DFT results

formula	theory	remark	result
gas-phase reaction Os(CO)5 → Os(CO)4 + CO	CCSD(T)//PBE0-D3(BJ)	-	bond dissociation enthalpy at 298 K 158.4 kJ mol⁻¹
gas-phase reaction InMe(NMe2)2 → In(NMe2)2 + Me	ωB97M-V//PBE0-D3(BJ)	not checked against measurements	bond dissociation enthalpy at 298 K 270.1 kJ mol⁻¹; Δ$_{r}$G (298 K, 1 bar) 228 kJ mol⁻¹; Δ$_{r}$G (500 K, 1 bar) 196 kJ mol⁻¹; Δ$_{r}$G (700 K, 1 bar) 164 kJ mol⁻¹
gas-phase reaction Ga(OAc) → Ga + OAc	PBE0-D3(BJ)	not checked against measurements	bond dissociation enthalpy at 298 K 437.1 kJ mol⁻¹; molar reaction entropy Δ_rS_m at 298 K and 1 bar 124 J/(mol K)
gas-phase reaction Ru(CO)4(PMe3) → Ru(CO)3(PMe3) + CO	ωB97M-V//PBE0-D3(BJ)	this method missed its lab check	bond dissociation enthalpy at 298 K 141.6 kJ mol⁻¹; Δ$_{r}$G (298 K, 1 bar) 90 kJ mol⁻¹; Δ$_{r}$G (500 K, 1 bar) 54 kJ mol⁻¹; Δ$_{r}$G (700 K, 1 bar) 18 kJ mol⁻¹
gas-phase reaction B(NMe2)2 → B(NMe2) + NMe2	r2SCAN-D4//PBE0-D3(BJ)	not checked against measurements	bond dissociation enthalpy at 298 K 335.5 kJ mol⁻¹
gas-phase reaction GeMe3(O2CH) → GeMe3 + O2CH	ωB97M(2)//PBE0-D3(BJ)	not checked against measurements	bond dissociation enthalpy at 298 K 449.0 kJ mol⁻¹
gas-phase reaction Cd(NMe2)2 → Cd(NMe2) + NMe2	ωB97M(2)//PBE0-D3(BJ)	not checked against measurements	bond dissociation enthalpy at 298 K 224.8 kJ mol⁻¹
gas-phase reaction AsMe2(vinyl) → AsMe2 + vinyl	ωB97M(2)//PBE0-D3(BJ)	not checked against measurements	bond dissociation enthalpy at 298 K 316.5 kJ mol⁻¹